Calculated properties

Q: What does PBEsol with a finer k-mesh on r²SCAN+rVV10 geometries give for a shorted capacitor of wurtzite AlN (0001) between Pt(111) electrodes (8 cation planes thick, fcc Pt strained to fit the film, abrupt single-domain model, with 1/3 N removed and 1/3 O added for each outermost cation at its top interface, at the top electrode) (remark: the same calculation in r2SCAN+rVV10 missed its lab check; an electrode reconstructed; includes any change in the interface's bonding)?
A: The change in electron barrier height on polarisation reversal (pointing away from the electrode minus towards it) is 0.66 eV.

Task: estimate the DD-PBE0 on HSE06 geometries result for a nearest-neighbor La(Hf)–Si(Hf) pair in HZO (HfZrO₄) (Pc) (polar orthorhombic phase, Hf and Zr in alternate (001) planes, charge 0, spin 1/2, about C1 symmetry, nucleus: Si with 4 O at 1.66 to 1.69 Å, part of the defect, 3.0 Å from the atom with the most spin) (remark: a lower, rearranged state exists).
Answer: Voronoi spin population of the atom -0.002 electrons

Q: What does ωB97M-V//ωB97X-D3(BJ) give for gaseous MnCp(SMe2) (name: (cyclopentadienyl)(dimethyl sulfide)manganese) (remark: not checked against measurements)?
A: The adiabatic electron affinity (anion is a weakly bound complex of fragments) is 0.67 eV.

Task: estimate the ωB97X-D3(BJ) result for the gas-phase oxidative addition Rh(EtCp)(CO) + CH4 → RhH(EtCp)(CH3)(CO).
Answer: internuclear distance R(C-H) of the ruptured bond in the reaction product 2.36 angstrom, Mayer bond index for the cleaved C-H bond in the product 0.05, newly formed Rh–C bond distance in the product 2.08 angstrom, BO_Mayer(Rh–C) of the new bond in the product 0.96, newly formed Rh–H bond distance in the product 1.54 angstrom and BO_Mayer(Rh–H) of the new bond in the product 0.86

Task: estimate the RPBE result for Ni substituting for Al at the Σ3 (112)[11̄0] symmetric tilt grain boundary in RhAl with the CsCl structure (one solute per 0.87 nm² of boundary area) (remark: not checked against measurements).
Answer: Rice-Wang strengthening energy per solute atom (positive = strengthening, negative = embrittling), solute left at its as-cleaved site 0.65 eV

Q: What does r²SCAN with HSE06 band edges give for B on Se's site in MgZn7Se8 (F-43m) (an ordered alloy, on the 16e site with 4 Zn neighbours at a mean 2.47 Å, with the pure elements as reservoirs) (remark: not checked against measurements)?
A: The formation energy (EF = Eg/2) is 5.93 eV and the favored charge state for the Fermi level at the gap center is -1 e.

Task: estimate the HSE06 result for N on O's site next to interstitial H in HfO2 (Pca21) (charge -1, spin 1/2, on the O site with 3 Hf at a mean 2.10 Å, about C1 symmetry, nucleus: O with 1 H at 2.00 Å and 4 Hf at 2.12 to 2.24 Å, 2.21 Å from the atom with the most spin) (remark: this charge is never the stable one; the electron may be partly the host's own; the sign means little, as η is near 1).
Answer: nuclear quadrupole coupling constant of ¹⁷O 1.09 MHz and EFG asymmetry parameter η 0.94

Q: What does r2SCAN give for an O atom (bonded to 3 In and 1 Ga; 3.08 Å from the defect) at interstitial H (charge -1; as H on metal; nearest metals Ga at 1.6 Å, Ga at 1.9 Å, Ga at 2.6 Å, Ga at 2.9 Å and Ga at 3.0 Å) in amorphous In-Ga oxide (In:Ga = 1:5) (remark: not checked against measurements; a learned potential made the glass; usually not the lowest form at this charge; without the cell's charged background, about 0.2 eV higher per unit of positive charge; with the core hole its sign may differ)?
A: The initial-state contribution to the O 1s binding energy shift from the average over O atoms in the defect-free film is 0.66 eV and the change in the atom's initial-state O 1s binding energy on introducing the defect is -0.28 eV.

Q: What does DD-PBE0 on HSE06 geometries give for a nearest-neighbor Mg(Al)–Zn(Al) pair in corundum (alumina) (charge 0, spin 1, about C1 symmetry, nucleus: O with 2 Al at 1.84 to 1.93 Å, 1 Mg at 1.99 Å and 1 Zn at 2.24 Å, with the most spin)?
A: The ¹⁷O hyperfine coupling (Axx + Ayy + Azz)/3 is -21.5 MHz, the anisotropic part b of the ¹⁷O hyperfine interaction (A∥ = a_iso + 2b) is -57.1 MHz, the nuclear quadrupole coupling constant of ¹⁷O is -13.6 MHz and the Voronoi spin population of the atom is 0.721 electrons.

Task: estimate the r²SCAN+rVV10 result for an O atom (in O2Ru; bonded to Ru, and to Si of the surface) of reacted RuO4 (split into ORu (on Si) and 3 × O (on Si)) on Si(100)-(2×1), with one NH2 and one H on each dimer, and every NH2 on the same side of the row (coverage 0.85 per nm²) (remark: other products may be lower).
Answer: d(O–Ru) 2.13 angstrom, length of the O-Si bond to the substrate 1.63 angstrom and vertical position with respect to the top non-H surface atom prior to adsorption -0.8 angstrom

Task: estimate the ωB97M-V/C-PCM//B3LYP-D4 with no outer waters result for the ligand substitution reaction [V(H₂O)₆]³⁺ + NH₂OH → [V(NH₂OH)(H₂O)₅]³⁺ + H₂O in water (ligand, in any protonation state: hydroxylamine) (remark: the same calculation in ωB97M-V/SMD missed its lab check).
Answer: common logarithm of the equilibrium binding constant at 25 °C 10.2

Task: estimate the r²SCAN with a full core hole result for an O atom (neighbours Ga at 1.80 Å (which has 4 O), Ga at 1.87 Å (5 O), Ga at 2.12 Å (6 O)) in non-crystalline Ga-Zn oxide of metal composition Ga:Zn = 5:1 (non-defective cell, melt-quench realization 7, spectrum broadened by 1 eV, photon energies calibrated using the experimental ZnO peak) (remark: such values missed their lab check; a learned potential made the glass).
Answer: O K-edge absorption threshold (taken at a cross-section of 0.25 Mb) 532.50 eV, O K-edge XAS centroid (528–548 eV) 538.87 eV, energy position of peak 1 of 3 in the O K-edge X-ray absorption near-edge structure 535.1 eV, O K-edge absorption peak energy (2nd of 3 peaks) 540.6 eV and position of the 3rd of 3 oxygen K-edge X-ray absorption peaks 544.9 eV

Q: What does HSE06 give for interstitial H in amorphous In-Ga-Zn oxide (In:Ga:Zn = 1:2:1) (mean over samples, Fermi level at the conduction band minimum, against ½H2) (remark: a learned potential made the glass; the activation energy is too high, to judge by measurements)?
A: The formation energy of the most stable site plus percolation barrier for migration, charge +1 is 0.41 eV.

Task: estimate the r2SCAN result for a nearest-neighbor Ge(Al)–Ge(Al) pair in wurtzite aluminum nitride (P6₃mc) (minimum-energy configuration at every charge state) (remark: the pair may not be bound; not checked against measurements).
Answer: transition level ε(2+/0) measured from the VBM 3.53 eV, linear pressure coefficient of ε(+2/0) − E_VBM 22 meV/GPa and shift per unit pressure of the (+2/0) trap depth measured from the conduction band edge, EC − ET 20 meV/GPa

Q: What does DD-PBE0 on HSE06 geometries give for Ru on Ti's site in rutile TiO2 (P42/mnm) (charge -1, spin 1/2, about D2h symmetry, nucleus: O with 3 Ti at 1.93 to 2.01 Å, 4.08 Å from the atom with the most spin, mean of 8 alike)?
A: The ¹⁷O hyperfine coupling (Axx + Ayy + Azz)/3 is -0.31 MHz, the anisotropic part b of the ¹⁷O hyperfine interaction (A∥ = a_iso + 2b) is -0.39 MHz, the nuclear quadrupole coupling constant of ¹⁷O is 1.49 MHz and the Voronoi spin population of the atom is 0.002 electrons.

Task: estimate the transition-state theory on rev-vdW-DF2//r²SCAN+rVV10 result for the reaction N-H* + FeCp2 → N-Fe(C5H5)* + CpH (first ligand exchange) on β-Si₃N₄ (0001) surface with NH₂ and NH densities of 6.0 and 6.0 nm⁻², respectively (1.50 nm² simulation cell) (remark: r2SCAN+rVV10 missed its lab check on barriers; a spin crossing wasn't calculated; its electronic state is in doubt).
Answer: base-10 logarithm of the rate constant (s⁻¹) at 100 °C, with the adsorbed state as the initial state -27.7, base-10 logarithm of the rate constant (s⁻¹) at 200 °C, with the adsorbed state as the initial state -18.9, base-10 logarithm of the rate constant (s⁻¹) at 300 °C, with the adsorbed state as the initial state -13.2 and base-10 logarithm of the rate constant (s⁻¹) at 400 °C, with the adsorbed state as the initial state -9.2